formula	system	functional	remark	⁷¹Ga quadrupolar coupling constant C_Q [MHz]
InGaZnO4 in the amorphous state	Ga atom (bonded to 5 O; 3.39 Å from the defect) at interstitial H (charge -1; as H on metal; nearest metals Ga at 1.7 Å, Zn at 1.7 Å, Ga at 3.0 Å, In at 3.3 Å and Ga at 3.4 Å)	LAK on r2SCAN geometries	such values missed their lab check; a learned potential made the glass; the structure isn't a minimum in HSE06; usually not the lowest form at this charge	25.4